Simulation summary

With r2SCAN+rVV10, we obtain for Pb3Bi2S6 (C2/m) a C44 of 13.8 GPa, a C55 of 24.1 GPa, a C66 of 40.9 GPa, a C15 of 1.0 GPa, a C25 of -1.6 GPa and a C35 of -0.8 GPa. Calculations on C14H28Eu2N4O24 (P-1) with r2SCAN+rVV10 yield a C45 of -5.0 GPa, a C46 of 0.2 GPa and a C56 of -3.2 GPa. Calculations on BaGa2GeS6 (P1) with r²SCAN yield a C24 of 4.5 GPa, a C25 of 1.8 GPa, a C26 of -8.3 GPa, a C34 of -3.4 GPa, a C35 of 6.4 GPa and a C36 of 1.9 GPa. With r2SCAN+rVV10, we obtain for BaSrCa2Se4 (P2/m) a C11 of 85.3 GPa, a C12 of 25.4 GPa, a C13 of 32.8 GPa, a C22 of 84.6 GPa, a C23 of 32.7 GPa and a C33 of 80.9 GPa.